Simulation summary

## antipolar orthorhombic (Pbca) HfO2 with La on 12.5% of the cation sites and compensating vacancies on 3.12% of the O sites, with the dopants filling adjacent cation planes in turn, normal to the polar phase's b axis, stress-free, Hf28La4O62 cell
PBEsol results
remark: not checked against measurements
energy relative to the polar o-phase (Pca2_1): -10.6 meV per formula unit

## Hf0.5Zr0.5O2:La,W (6.25 and 3.12 cat%, respectively) in the monoclinic P21/c phase, stress-free, one quasi-random Zr15Hf14La2WO64 cell
HSE06 on r2SCAN+rVV10 geometries results
remark: not checked against measurements
energy relative to the polar o-phase (Pca2_1): -43.0 meV per formula unit

## monoclinic (P21/c) HfO2 with N on 3.12% of the anion sites and F on 3.12% of the anion sites, stress-free, Hf32O60N2F2 cell
HSE06 on r2SCAN+rVV10 geometries results
remark: not checked against measurements
energy relative to the polar o-phase (Pca2_1): -76.9 meV per formula unit

## praseodymium-doped o-HfO2 (Pbcn), dopant content 6.25% of cation sites, compensating oxygen-vacancy content 1.56% of oxygen sites, stress-free, one quasi-random Hf30Pr2O63 cell
r2SCAN results
remark: not checked against measurements
energy relative to the polar o-phase (Pca2_1): 40.4 meV per formula unit

## Y,Mo co-doped antipolar orthorhombic Pbca HfO2 with 12.5% Y and 6.25% Mo on the cation sites, stress-free, one quasi-random Hf26Y4Mo2O64 cell
r2SCAN+rVV10 results
remark: not checked against measurements
energy relative to the polar o-phase (Pca2_1): -7.9 meV per formula unit

## Sr-substituted Pbca Hf0.25Zr0.75O2 (antipolar orthorhombic), Sr/(all cations) = 3.12%, compensating O vacancy site fraction = 1.56%, stress-free, one quasi-random Zr24Hf7SrO63 cell
LDA results
remark: not checked against measurements
energy relative to the polar o-phase (Pca2_1): -13.3 meV per formula unit

## ZrO2:Ca,Mo (6.25 and 6.25 cat%, respectively) in the monoclinic P21/c phase, stress-free, one quasi-random Zr28Ca2Mo2O64 cell
LDA results
remark: not checked against measurements
energy relative to the polar o-phase (Pca2_1): -27.7 meV per formula unit

## monoclinic (P21/c) HfO2 with S on 6.25% of the anion sites, stress-free, Hf32O60S4 cell
r2SCAN results
remark: not checked against measurements
energy relative to the polar o-phase (Pca2_1): -76.9 meV per formula unit

## Sr,Ta co-doped antipolar orthorhombic Pbca ZrO2 with 6.25% Sr and 12.5% Ta on the cation sites, stress-free, one quasi-random Zr26Ta4Sr2O64 cell
HSE06 on r2SCAN+rVV10 geometries results
remark: not checked against measurements
energy relative to the polar o-phase (Pca2_1): -1.1 meV per formula unit

## ZrO2:Ge,Sn (3.12 and 3.12 cat%, respectively) in the monoclinic P21/c phase, stress-free, one quasi-random Zr30GeSnO64 cell
r2SCAN results
remark: not checked against measurements
energy relative to the polar o-phase (Pca2_1): -44.0 meV per formula unit

## antipolar o-ZrO2 (Pbca) containing 12.5% Y and 6.25% Ge on a cation basis plus compensating V_O on 3.12% of the O sublattice, stress-free, one quasi-random Zr26Y4Ge2O62 cell
r2SCAN results
remark: not checked against measurements; the polar phase is strongly distorted
energy relative to the polar o-phase (Pca2_1): 5.4 meV per formula unit

## La-P co-doped Pbcn HfO2 (3.12 cat.% La, 3.12 cat.% P), stress-free, one quasi-random Hf30LaPO64 cell
r2SCAN+rVV10 results
remark: not checked against measurements
energy relative to the polar o-phase (Pca2_1): 61.4 meV per formula unit

## m-phase Hf0.5Zr0.5O2 (P21/c), La dopant at 6.25% of cation sites, O vacancies at 1.56% (charge-compensating) and 1.56% (uncompensated) of O sites, stress-free, one quasi-random Hf15Zr15La2O62 cell
r2SCAN results
remark: not checked against measurements
energy relative to the polar o-phase (Pca2_1): -26.3 meV per formula unit

## P42/nmc tetragonal Hf0.25Zr0.75O2, Ba on 6.25% of cation sites, compensating O vacancies on 3.12% of O sites, stress-free, one quasi-random Zr23Hf7Ba2O62 cell
PBEsol results
remark: the same calculation in r2SCAN+rVV10 missed its lab check; the tetragonal cell is distorted, and is tetragonal only on average
energy relative to the polar o-phase (Pca2_1): -0.5 meV per formula unit

## scandium-doped o-Hf0.75Zr0.25O2 (Pbcn), dopant content 6.25% of cation sites, compensating oxygen-vacancy content 1.56% of oxygen sites, stress-free, one quasi-random Hf23Zr7Sc2O63 cell
HSE06 on r2SCAN+rVV10 geometries results
remark: not checked against measurements
energy relative to the polar o-phase (Pca2_1): 26.7 meV per formula unit

## P42/nmc tetragonal Hf0.5Zr0.5O2, Tb on 12.5% of cation sites, compensating O vacancies on 3.12% of O sites, stress-free, one quasi-random Hf14Zr14Tb4O62 cell
r2SCAN results
remark: the same calculation in r2SCAN+rVV10 missed its lab check; the tetragonal cell is distorted, and is tetragonal only on average; nearer to cubic than to tetragonal
energy relative to the polar o-phase (Pca2_1): -17.8 meV per formula unit